DFT results

orthorhombic Cs2 Ni1 Pt2 Se4 (space group Fmmm) by PET-OMat-S (machine-learned potential) => volume 30.5 Å³ per atom